{"compound": "Al adatom on Al(111), ε_biax = +1.5%", "method": "r2SCAN+rVV10", "shortest distance to an Al atom at the most stable adsorption site [Å]": 2.64, "z_ad − z_top(clean) at the lowest-energy site [Å]": 1.96, "QTAIM (Bader) charge at the minimum-energy site [e]": 0.16, "unsigned Hirshfeld spin moment of the adatom in its ground-state adsorption site [μB]": 0.00, "E_hcp − E_fcc [eV]": -0.047}